amorphous In-Ga mixed oxide with a molar In-to-Ga ratio of 1:2, In atom (bonded to 5 O; 2.55 Å from the defect) at an O vacancy with one H 3.6 Å away (charge -1; as H on metal; the missing O was bonded to 1 In and 2 Ga; the metals nearest to the vacant site are In at 1.5 Å, Ga at 1.7 Å, In at 2.5 Å, Ga at 3.0 Å and Ga at 3.3 Å) by LAK on r²SCAN geometries (remark: such values missed their lab check, which had only other elements; a learned potential made the glass; metals trap two of the electrons, and in HSE06 such forms are almost never as stable as charge +1; the sign means little, as η is near 1) → QCC C_Q for In-115 297 MHz